perovskite LaScO3 (-1.2% [010] uniaxial strain) was studied in r2SCAN+D3(BJ)-ATM, where its total (electronic + ionic) dielectric constant equals 28.5. Experiment gives unstrained LaScO3 (Pnma) a static permittivity of 30 (298 K). Ta3TiRh2 (space group P4mm) was studied in MS-B86bl, where its calculated band-gap energy equals 0.00 eV. Hf1 Se1 Te1 (space group C2/m) was studied in rev-vdW-DF2, where its calculated band-gap energy equals 0.00 eV. In6N5As (space group P31m) was studied in PBEsol, where its average volume per atom equals 17.1 Å^3/atom. O2 V1 (space group Fm-3m) was studied in SCAN+rVV10, where its calculated band-gap energy equals 0.00 eV. Experiment gives O2 V1 (monoclinic M) a band gap of 0.7 eV (approximate, insulating low-temperature phase). Within PBEsol, ZnCd2HgSe4 (space group Pmm2) is found to have an average volume per atom of 26.7 Å^3/atom. Within SevenNet-0 (machine-learned potential), Ca6 Cd3 Ga2 Mg1 (space group I4mm) is found to have a C44 of 15.92 GPa, a Poisson's ratio νH in the Hill approximation of 0.322, a speed of sound (longitudinal, polycrystalline) of 3.601 km s⁻¹, a transverse sound velocity vt of the polycrystalline aggregate of 1.845 km s⁻¹ and a Debye temperature ΘD from the average sound velocity of 203.3 K. AlZrSiN (space group P63mc) was studied in MS2, where its average DOS within approximately ±0.2 eV of the Fermi level equals 0.566 states/eV per atom. Within HSE06+BSE, I4 K1 Rb3 (space group Cmmm) (-3% (001) biaxial strain) is found to have a refractive index at λ = 589 nm from the Bethe–Salpeter equation of 1.923. Within r2SCAN+SOC, In1 Lu1 Sc1 Zn1 (space group I4/mmm) (+1.5% (110) biaxial strain) is found to have an average DOS within approximately ±0.2 eV of the Fermi level of 0.641 states/eV per atom, a strain energy of 2.631 meV per atom and an average in-plane normal stress (+ tensile, − compressive) of 1.316 GPa. Ba1 Ni1 O3 (space group P63mc) (+3% [11-20] uniaxial strain) was studied in r²SCAN (remark: doubtful), where its lowest q = 0 optical phonon frequency ν_opt (minus sign if imaginary) equals 26.86 cm-1, its ε∞ (isotropic average) equals 5.490 and its direction-averaged n(0) equals 2.343. Within HSE06, RbFeTe2 (space group C2/c) is found to have a formation energy per atom of -0.68 eV per atom. Within HSE06, In1 O4 W1 (space group Cmmm) (+1% (001) biaxial strain) (remark: without LO-TO splitting) is found to have a highest Γ-point phonon frequency of 820 cm-1. Within PET-OMat-S (machine-learned potential), Cd2 P3 Sb1 Si2 (space group C2) is found to have a formation energy per atom of -0.11 eV per atom. Within LDA, I4 Li1 Na2 Tl1 (space group Cmmm) (-0.5% (010) biaxial strain) (remark: without LO-TO splitting) is found to have a highest Γ-point phonon frequency of 216 cm-1. Ag4 Br5 Na1 (space group I4/mmm) (+1.6% biaxial strain in (001), no Poisson relaxation) was studied in r²SCAN, where its calculated lowest direct band-gap energy E_dir equals 2.733 eV.